DFT results

## YPd2Ag in P4/mmm
r²SCAN results
reflectance dip wavelength: 500 nm
R at the reflectance dip: 48 %

## Bi2Cu2ScO4Te2 in I4/mmm
r2SCAN+rVV10 results
reflectance dip wavelength: 740 nm
R at the reflectance dip: 14 %